DFT results

Compound & Space group & Case & Functional & Remark & Result \\
\hline
MnFe7 & I4/mmm & - & DFT-HSE06 & - & electronic DOS in a window of about ±0.2 eV centered on the Fermi energy 0.372 states/eV per atom; DOS spin polarization near E$_F$ -49.16 %; max. atomic spin moment m$_s$ 3.580 μ_B \\
Ni$_6$Pd (11-20) & R-3m, #166 & 6.3 Å thick & DFT-r2SCAN & - & electronic DOS in a window of about ±0.2 eV centered on the Fermi energy 1.192 states/eV per atom; DOS spin polarization near E$_F$ -76.73 %; max. atomic spin moment m$_s$ 0.944 μ_B \\
La$_2$Mg (001) & Cmcm, #63 & 14.3 Å thick & vdW-DF & doubtful: the cells may differ in a second way, such as a distortion that only some of them made, so their differences needn't come from the stated change & electronic DOS in a window of about ±0.2 eV centered on the Fermi energy 1.225 states/eV per atom \\
Co4Pt4Ni & I4/mmm & (110) surface, 11.2 Å film & DFT-r2SCAN & - & electronic DOS in a window of about ±0.2 eV centered on the Fermi energy 0.850 states/eV per atom; DOS spin polarization near E$_F$ -65.62 %; max. atomic spin moment m$_s$ 2.167 μ_B \\
AlTi$_2$W & Fm-3m, #225 & - & r2SCAN-L & - & electronic DOS in a window of about ±0.2 eV centered on the Fermi energy 0.685 states/eV per atom; mean magnitude of the group velocity on the Fermi surface 3.156 10⁵ m/s \\
YAgAl & P-6m2 & (11-20) surface, 6.9 Å film & HSE12s & doubtful: the cells may differ in a second way, such as a distortion that only some of them made, so their differences needn't come from the stated change & electronic DOS in a window of about ±0.2 eV centered on the Fermi energy 0.611 states/eV per atom \\
Bi$_2$NiPt (11-20) & P-3m1, #164 & 10.7 Å thick & r2SCAN+rVV10 & - & electronic DOS in a window of about ±0.2 eV centered on the Fermi energy 0.547 states/eV per atom \\
AgMgSr (100) & P4/nmm, #129 & 4.5 Å thick & DFT-HSE06 & - & electronic DOS in a window of about ±0.2 eV centered on the Fermi energy 0.511 states/eV per atom \\